Calculated properties

rev-vdW-DF2 gives the reaction CuI* + Al* → AlI* + Cu* on Al/Cu-terminated η2-CuAl(001) (axes b < c < a) (remark: this method puts whole depositions too far uphill) a reaction energy with each species adsorbed separately of 0.44 eV.